Simulation summary

Al(111) with a terrace Br coverage of 0.9 nm⁻², etch step *Al + *Br → AlBr(g) (the Al is an adatom, and takes Br from the terrace), cell area 1.10 nm² | r2SCAN+rVV10 (remark: the saddle may be that of another motion) | aluminum-bromine distance in the transition-state geometry, for the bond that forms 4.20 angstrom | Al–Br distance at the saddle point, shorter of two bonds broken by the reaction 2.38 angstrom | r‡(Al-Br), longer of two cleaved bonds 4.02 angstrom | lower bound on the imaginary frequency of the transition state 45 cm^-1
RuAl(110) with 1.0 Br per nm² on the terrace, etch step *Al + *Br → AlBr(g) (the Al is an adatom, and takes Br from the terrace), cell area 1.00 nm² | r2SCAN+rVV10 (remark: r2SCAN+rVV10's magnetism here may be an artefact) | aluminum-bromine distance in the transition-state geometry, for the bond that forms 2.47 angstrom | Al-Br separation at the saddle point (bond broken in the reaction) 2.97 angstrom | Ru–Br distance at the saddle point, shorter of two bonds broken by the reaction 3.47 angstrom | r‡(Ru-Br), longer of two cleaved bonds 3.48 angstrom | lower bound on the imaginary frequency of the transition state 54 cm^-1